DFT results

Compound, Space group, Theory, Result
Ba5Ga4, C2/m, r2SCAN, dNN(Ga–Ga) 2.48 Å; Ba–Ga nearest-neighbor distance 3.37 Å
GeS3Se4Y8, R-3m, r2SCAN, Y–S nearest-neighbor distance 2.76 Å; Y–Ge nearest-neighbor distance 2.78 Å; Y–Se nearest-neighbor distance 2.92 Å
AgLaSrTe3, Pnma, r²SCAN+rVV10, Ag–Te nearest-neighbor distance 2.79 Å; La–Te nearest-neighbor distance 3.20 Å; Sr–Te nearest-neighbor distance 3.36 Å
NNiSr2Zn, P4/mmm, r2SCAN, Ni–N nearest-neighbor distance 1.80 Å; Sr–N nearest-neighbor distance 2.70 Å; Sr–Zn nearest-neighbor distance 3.25 Å
Ba2Zn5Al3, P-4m2, r2SCAN, dNN(Zn–Zn) 2.61 Å; dNN(Al–Al) 2.70 Å; Zn–Al nearest-neighbor distance 2.70 Å; Ba–Al nearest-neighbor distance 3.48 Å
AsNaO5Ti, P21/c, r2SCAN, As–O nearest-neighbor distance 1.69 Å; Ti–O nearest-neighbor distance 1.74 Å; Na–O nearest-neighbor distance 2.29 Å
Ca2HfO6Rh, P21/c, r2SCAN, Rh–O nearest-neighbor distance 1.98 Å; Hf–O nearest-neighbor distance 2.05 Å; Ca–O nearest-neighbor distance 2.35 Å
Co4Cu3O12Zn, Im-3, r²SCAN+U, Cu–O nearest-neighbor distance 1.83 Å; Co–O nearest-neighbor distance 1.88 Å; Zn–O nearest-neighbor distance 2.48 Å
Nb6CrGa, Pm-3, r2SCAN, dNN(Nb–Nb) 2.53 Å; Nb–Cr nearest-neighbor distance 2.87 Å; Nb–Ga nearest-neighbor distance 2.90 Å
Np2S6Tl3Zr, C2/m, r²SCAN+rVV10, Zr–S nearest-neighbor distance 2.62 Å; Np–S nearest-neighbor distance 2.80 Å; Tl–S nearest-neighbor distance 3.16 Å
FeRbS3Sc, Cmcm, r2SCAN, Fe–S nearest-neighbor distance 2.28 Å; Sc–S nearest-neighbor distance 2.61 Å; Rb–S nearest-neighbor distance 3.35 Å
PSe4Yb, P-1, r²SCAN+rVV10, P–Se nearest-neighbor distance 2.19 Å; Yb–Se nearest-neighbor distance 2.84 Å
NdCl3·6H2O, P2/c, r²SCAN+rVV10, O–H nearest-neighbor distance 0.97 Å; H–Cl nearest-neighbor distance 2.12 Å; Nd–O nearest-neighbor distance 2.43 Å
In3Pd4Y, P4/mmm, r2SCAN, Pd–In nearest-neighbor distance 2.82 Å; Y–Pd nearest-neighbor distance 2.94 Å
Be3Fr4O5, C2/c, r2SCAN, Be–O nearest-neighbor distance 1.55 Å; Fr–O nearest-neighbor distance 2.97 Å
Br4Cl3Cs3Sr2, Imm2, r²SCAN+rVV10, Sr–Cl nearest-neighbor distance 2.80 Å; Sr–Br nearest-neighbor distance 2.95 Å; Cs–Br nearest-neighbor distance 3.52 Å; Cs–Cl nearest-neighbor distance 3.81 Å
CuHo2O5Sr, Pnma, r²SCAN+U, Cu–O nearest-neighbor distance 1.95 Å; Ho–O nearest-neighbor distance 2.25 Å; Sr–O nearest-neighbor distance 2.46 Å
CaCl6CsPm, P-31c, r²SCAN+rVV10, Pm–Cl nearest-neighbor distance 2.72 Å; Ca–Cl nearest-neighbor distance 2.73 Å; Cs–Cl nearest-neighbor distance 3.44 Å
Ni4GaGe3, Pmc21, r2SCAN, Ni–Ge nearest-neighbor distance 2.37 Å; Ni–Ga nearest-neighbor distance 2.45 Å
NbMo3Ga2C2, P3m1, r2SCAN, Mo–C nearest-neighbor distance 2.11 Å; Nb–C nearest-neighbor distance 2.18 Å; Mo–Ga nearest-neighbor distance 2.73 Å
CrMn2Se4, P1, r2SCAN, Mn–Se nearest-neighbor distance 2.44 Å; Cr–Se nearest-neighbor distance 2.46 Å
Y4Ir3, R-3m, r2SCAN, Y–Ir nearest-neighbor distance 2.93 Å
CoGa5Rh4, P4/mmm, r2SCAN, Co–Ga nearest-neighbor distance 2.50 Å; Rh–Ga nearest-neighbor distance 2.58 Å
Ta3Rh3Pd2, Pmmm, r2SCAN, Ta–Rh nearest-neighbor distance 2.70 Å; Rh–Pd nearest-neighbor distance 2.76 Å
B2NiW2, Immm, r2SCAN, dNN(B–B) 1.85 Å; Ni–B nearest-neighbor distance 2.09 Å; W–B nearest-neighbor distance 2.32 Å
Cs2Cu2O6Pu, R-3m, r2SCAN, Cu–O nearest-neighbor distance 1.84 Å; Pu–O nearest-neighbor distance 2.04 Å; Cs–O nearest-neighbor distance 3.18 Å
Co2La6Ru, C2/m, r2SCAN, La–Co nearest-neighbor distance 2.59 Å; La–Ru nearest-neighbor distance 2.80 Å
GeMg2Pt2, C2/c, r2SCAN, Pt–Ge nearest-neighbor distance 2.47 Å; Mg–Pt nearest-neighbor distance 2.78 Å
Ho2Li3PmTe6, C2/m, r²SCAN+rVV10, Li–Te nearest-neighbor distance 2.98 Å; Ho–Te nearest-neighbor distance 3.06 Å; Pm–Te nearest-neighbor distance 3.13 Å
Cu2NpS4Tl2, C2/m, r2SCAN, Cu–S nearest-neighbor distance 2.31 Å; Np–S nearest-neighbor distance 2.70 Å; Tl–S nearest-neighbor distance 3.18 Å
AgFeO3, R-3, r²SCAN+U, Fe–O nearest-neighbor distance 1.93 Å; Ag–O nearest-neighbor distance 2.18 Å
Rh4Si3Sr, P4/mmm, r2SCAN, Rh–Si nearest-neighbor distance 2.33 Å; Sr–Si nearest-neighbor distance 3.23 Å